Computed values

wurtzite GaN in P63mc, Li on Ga's site next to S on N's site, charge +1, spin 1, about Cs symmetry, nucleus: N with 3 Ga at 1.94 to 1.98 Å and 1 Li at 2.12 Å, with the most spin, mean of 2 alike
functional: DD-PBE0 on HSE06 geometries
isotropic ¹⁴N hyperfine coupling a: 11.9 MHz
axial ¹⁴N hyperfine coupling b (A∥ = a + 2b): 17.2 MHz
quadrupole coupling eQVzz/h of ¹⁴N: 3.99 MHz
net spin on the atom (in its Voronoi cell): 0.730 electrons

LiF (100), ligand transfer F* + SiH4 → H* + SiH3F, which hands H to a top Li atom (originally bonded to 5 F), 1.18 nm² slab cell
functional: rev-vdW-DF2//r²SCAN+rVV10
remark: not checked against measurements; the product has a lower form
reaction energy (from the separated reactants to the separated products): 3.26 eV

gas-phase ion-pair formation e⁻ + As(NMe2) → As⁻ + NMe2⁺ (rearranged) + e⁻
functional: B2GP-PLYP-D3(BJ)//ωB97X-D3(BJ)
remark: not checked against measurements; a ground state's spin is unsure
thermochemical threshold energy at 0 K: 7.24 eV

an O vacancy with added N near the interface of orthorhombic Hf0.5Zr0.5O2(100) on amorphous SiO2, 0.7 Å into the orthorhombic Hf0.5Zr0.5O2 from interface 1
functional: HSE06
remark: one site in one model; shallow levels aren't counted; the defect moves or rebonds away from this site; includes a wider rearrangement of the stack; a more oxidized form may be more stable; its depth differs with its charge
stable charge with the Fermi level at the VBM of orthorhombic Hf0.5Zr0.5O2: 5 e

gaseous SnF4(CO), name: carbonyltetrafluorotin
functional: CCSD(T)//ωB97X-D3(BJ)
remark: not checked against measurements; DFT may falsely share the charge between the ion's pieces
adiabatic ionization energy (the cation is in loosely held pieces): 12.46 eV

rutile TiO2 in P42/mnm, Ni on Ti's site, charge -2, spin 1, about D2h symmetry, nucleus: O with 2 Ti at 1.86 to 1.87 Å and 1 Ni at 2.05 Å, 2.05 Å from the atom with the most spin, mean of 4 alike
functional: PBEsol on HSE06 geometries
isotropic ¹⁷O hyperfine coupling a: -18.6 MHz
axial ¹⁷O hyperfine coupling b (A∥ = a + 2b): -5.27 MHz
quadrupole coupling eQVzz/h of ¹⁷O: 1.51 MHz
net spin on the atom (in its Voronoi cell): 0.061 electrons

a-In-Zn-O (cation ratio In:Zn = 5:1), In atom (bonded to 5 O; 3.89 Å from the defect) at an O vacancy (charge 0; the missing O was bonded to 3 In and 1 Zn; nearest metals In at 2.1 Å, Zn at 2.1 Å, In at 2.1 Å, In at 2.4 Å and In at 3.8 Å)
functional: r2SCAN
remark: not checked against measurements; a learned potential made the glass; it may ionize in a larger cell; with the core hole its sign may differ
initial-state In 1s binding-energy shift (relative to its element's mean in the defect-free film): 0.06 eV
initial-state In 1s binding-energy shift (relative to the same atom without the defect): 0.04 eV

aluminium nitride, Li_Al-Zn_Al complex, charge 0, spin 3/2, about Cs symmetry, nucleus: Zn with 4 N at 1.98 to 2.04 Å, part of the defect, 3.78 Å from the atom with the most spin
functional: HSE06
quadrupole coupling eQVzz/h of ⁶⁷Zn: 23.3 MHz
field-gradient asymmetry η: 0.19
net spin on the atom (in its Voronoi cell): 0.039 electrons
net s spin on the atom (in its PAW sphere): -0.007 electrons
net p spin on the atom (in its PAW sphere): 0.015 electrons
net d spin on the atom (in its PAW sphere): 0.036 electrons

a-Ga-Zn-O (cation ratio Ga:Zn = 5:1), Ga atom (neighbours O at 1.92, 1.93, 2.01 and 2.09 Å; H at 1.55 Å; nearest metal Ga at 2.87 Å; 1.55 Å from the defect) at interstitial H (charge -1; as H on metal; nearest metals Ga at 1.6 Å, Ga at 2.3 Å, Ga at 2.6 Å, Ga at 3.0 Å and Ga at 3.2 Å)
functional: r2SCAN
remark: such values missed their lab check; a learned potential made the glass; usually not the lowest form at this charge
quadrupole coupling C_Q of ⁷¹Ga: -29.6 MHz
field-gradient asymmetry η: 0.54

Ru_Si at the (113) twin boundary in C54 TiSi2, 1 solute atom per 0.72 nm², axes chosen with a < b < c
functional: r2SCAN
remark: not checked against measurements
segregation energy from a substitutional site in bulk TiSi2 (negative if bound) (most stable site): -2.44 eV

gallium(III) phosphide, Rh_Ga center
functional: DD-RSH-CAM
distance from the Rh atom to its nearest neighbour, P (charge -1): 2.26 Å
displacement of the Rh atom from the lattice site (charge -1): 0.17 Å
distance from the Rh atom to its nearest neighbour, P (charge -2): 2.27 Å
displacement of the Rh atom from the lattice site (charge -2): 0.21 Å

aqueous cleavage of the Si-O bond of Si(OH)F2-OH by F⁻ with NH4⁺, 3 extra explicit H2O, [preassociated etchant] = 1 M, associative mechanism
functional: ωB97M-V/SMD//B3LYP-D4
remark: this method missed its lab check
electronic energy of the reactant complex relative to the separated reactants: -59.8 kJ/mol
electronic energy of the first transition state relative to the separated reactants (Si-F forms): -47.1 kJ/mol
electronic energy of the first intermediate relative to the separated reactants (adduct): -88.0 kJ/mol
electronic energy of the second transition state relative to the separated reactants (2 H transfers): -19.6 kJ/mol
electronic energy of the second intermediate relative to the separated reactants (adduct): -29.4 kJ/mol
electronic energy of the third transition state relative to the separated reactants (Si-O breaks and H transfer): -17.0 kJ/mol

a-In-Ga-O (cation ratio In:Ga = 3:1), O atom (bonded to 2 In and 1 Ga; 3.43 Å from the defect) at an O vacancy (charge 0; the missing O was bonded to 3 In; nearest metals In at 1.6 Å, In at 1.8 Å, In at 2.3 Å, Ga at 3.6 Å and In at 3.8 Å)
functional: r2SCAN
remark: such values missed their lab check; a learned potential made the glass; the sign means little, as η is near 1
quadrupole coupling C_Q of ¹⁷O: -3.88 MHz
field-gradient asymmetry η: 0.94

H_i defect in amorphous In-Sc oxide, cation ratio In:Sc = 5:1, q = +1, hydroxyl site: O coordinated by In (2.13 Å), In (2.17 Å), next O 1.98 Å away from H
functional: r2SCAN
remark: a learned potential made the glass; this method's wavenumbers just missed their lab check
harmonic O-H stretch wavenumber: 3502 cm-1
O-H bond length: 0.980 Å
Bader charge of H: 0.62 e

amorphous SiO2 with 4.1×10¹⁴ F atoms/cm², etch step (*O)SiF3 + Cl(g) → *O• + SiClF3(g) (Cl• breaking the last Si-O back bond, from the Si side; once the site has reacted with 2 HF), one Si at the site coordinated before the step to F at 1.56, 1.57 and 1.57 Å and O at 1.60 Å, 1.45 nm² simulation cell
functional: transition-state theory on r²SCAN+rVV10
remark: this method missed its lab check on barriers; one patch of a glass that a learned potential made; one site of one small amorphous model; semilocal DFT tends to lower or remove radicals' barriers; the products lie above the transition state; the surface is metastable, as it has a lower form
log10 of the rate constant of crossing the barrier in s⁻¹ (from the adsorbed state, 25 °C): -10.8
log10 of the rate constant of crossing the barrier in s⁻¹ (from the adsorbed state, 250 °C): -0.9
log10 of the rate constant of crossing the barrier in s⁻¹ (from the adsorbed state, 600 °C): 4.4

reactant adduct of the vapor-phase abstraction step AlF3 + GeH3 → AlF2 + GeH3F, spin-1/2 state
functional: ωB97M-V//ωB97X-D3(BJ)
remark: not checked against measurements
enthalpy at 298 K relative to the separated reactants: -28.7 kJ/mol